Calculations on an O atom (in C9H21O3Ti; bonded to C and Ti, and to Hf of the surface) of the adsorbed product of the step O-H* + Ti(OiPr)4 → O-Ti(OiPr)3* + iPrOH on amorphous HfO2 with 6.7 OH per nm² (coverage 0.84 per nm²) with r²SCAN on r²SCAN+rVV10 geometries (remark: one small patch, and a learned potential made the glass; the product may have lower forms) yield a Bader effective charge of oxygen in the ground state of -1.22 e, a Bader charge of O with the core hole (hole charge included) of -0.73 e and a ΔN_Bader of the adsorbate (core-hole state minus ground state, overestimates charge transfer) of 0.20. Calculations on an O atom (in C3H7O2V; bonded to V) of the adsorbed product of the step O-VO(OiPr)2* + H → O-VO(OiPr)* + iPrOH (earlier: VO(OiPr)3 binds at O-H and loses OiPr as iPrOH) on OH-terminated α-cristobalite SiO2(101) bearing 4.9 single Si–OH groups per square nanometer (θ = 0.61 nm⁻²) with r²SCAN on r²SCAN+rVV10 geometries (remark: the product may have lower forms) yield a Bader effective charge of oxygen in the ground state of -0.82 e, a Bader charge of O with the core hole (hole charge included) of -0.49 e, a local spin moment ms(O) in the ground state of -0.11 Bohr magnetons, a spin magnetic moment localised on the oxygen site with the core-level vacancy present of -0.03 Bohr magnetons and a ΔN_Bader of the adsorbate (core-hole state minus ground state, overestimates charge transfer) of 0.30. Calculations on a defect pair of a vacant O site and a Ti-on-Zr substitution in monoclinic ZrO2 (net charge +2, at the O lattice position having 3 Zr atoms 2.05 to 2.16 Å away) with DFT-r2SCAN yield a Bader charge of one O atom 3.0 Å from the defect center of -1.30 e, a Bader charge of one O atom 3.2 Å from the defect center of -1.31 e, an O Bader charge averaged over 2 atoms of the type with the lower signed value among 2 types 3.3 Å from the defect center of -1.37 e, a q_Bader(O) for one atom 3.3 Å from the defect center (higher of 2 distinct values at this distance) of -1.31 e, a Bader charge of one Zr atom 3.3 Å from the defect center of 2.63 e and a Zr Bader charge (mean of 2 atoms, 3.8 Å from defect centre) of 2.67 e. With DFT-r2SCAN, we obtain for a Cu-on-La substitution in A-La2O3 (net charge -2 e) an O Bader charge (mean of 2 atoms, 2.0 Å from defect centre) of -1.31 e, a Bader charge of one O atom 2.8 Å from the defect center of -1.42 e, a Bader charge of one O atom 2.9 Å from the defect center of -1.34 e, a Bader charge of one O atom 3.2 Å from the defect center of -1.37 e, an O Bader charge (mean of 2 atoms, 3.4 Å from defect centre) of -1.42 e and a La Bader charge (mean of 2 atoms, 3.5 Å from defect centre) of 2.08 e. With DFT-r2SCAN, we obtain for a Re-on-Al substitution in corundum (Al2O3) (charge +4, atom: O with 1 Re at 1.82 Å and 3 Al at 1.96 to 2.21 Å, 1.8 Å from the defect) a ground-state partial charge on oxygen from Bader analysis of -1.18 e and a Bader charge difference Δq of O (defective minus pristine crystal) of 0.49 e.